Calculated properties

When a two-dimensional structure of InSiTeS$_{2}$ is calculated with DFT-r2SCAN, the valence band maximum below the vacuum level is 6.11 eV. We ran r²SCAN+D3(BJ)-ATM on the (001) CuZrF$_{6}$ surface (space group No. 12) (12.4 Å film) and found that its valence band maximum below the vacuum level is 8.02 eV. We ran DFT-PBEsol on the (11$\bar{2}$0) SrCuBi surface (space group No. 194) (4.6 Å film) and found that its valence band maximum below the vacuum level is 3.80 eV. We ran HISS on the (100) ordered PbSe$_{0.4}$Te$_{0.6}$ surface (space group No. 71) (4.4 Å film) (remark: doubtful: the cells may differ in a second way, such as a distortion that only some of them made, so their differences needn't come from the stated change) and found that its valence band maximum below the vacuum level is 5.05 eV. We ran DFT-PBEsol on the (010) NaNiO$_{2}$ surface (space group No. 14) (9.0 Å film) and found that its valence band maximum below the vacuum level is 3.71 eV. We ran DFT-HSE06 on the (111) Mg$_{6}$Si$_{2}$N surface (space group No. 225) (9.8 Å film) and found that its valence band maximum below the vacuum level is 4.11 eV. When the (010) KHO surface (space group No. 14) (5.9 Å film) is calculated with DFT-HSE06, the valence band maximum below the vacuum level is 4.93 eV. When a two-dimensional structure of PdSnSe$_{4}$ (space group No. 12) (4 layers) is calculated with HSE06+D3, the valence band maximum below the vacuum level is 5.70 eV. We ran DFT-PBEsol on the (110) surface of Rb2AgRhCl6 (space group Fm-3m) (7.0 Å film) and found that its valence band maximum below the vacuum level is 5.85 eV. When the (11-20) surface of SrMg2As2 (space group P-3m1) (17.6 Å film) is calculated with DFT (LDA), the valence band maximum below the vacuum level is 4.45 eV. When the (11-20) surface of SrPdF6 (space group R-3m) (10.9 Å film) is calculated with r²SCAN+rVV10, the valence band maximum below the vacuum level is 8.86 eV. We ran DFT-r2SCAN on the (010) TlInF$_{3}$ surface (space group No. 12) (6.5 Å film) and found that its valence band maximum below the vacuum level is 5.43 eV. We ran BEEF-vdW on the (100) ordered Mg$_{0.2}$Zn$_{0.8}$Se surface (space group No. 82) (9.0 Å film) and found that its valence band maximum below the vacuum level is 5.91 eV. We ran r²SCAN+rVV10 on the (11$\bar{2}$0) LaNiSb surface (space group No. 194) (4.4 Å film) and found that its valence band maximum below the vacuum level is 3.86 eV. When the (100) LaSe$_{2}$ surface (space group No. 71) (4.3 Å film) is calculated with DFT-r2SCAN, the valence band maximum below the vacuum level is 5.21 eV. We ran DFT-r2SCAN on the (100) LaYS$_{3}$ surface (space group No. 11) (15.6 Å film) and found that its valence band maximum below the vacuum level is 5.78 eV.